{"formula": "Ge1 Mn5", "sg": "P6̄2m", "xc": "HISS", "theoretical Eg [eV]": 0.00}
{"formula": "Ge4 Ir1", "sg": "P3₁21", "case": "-1.5% isotropic strain within the (0001) plane", "xc": "vdW-DF-cx", "theoretical Eg [eV]": 0.00}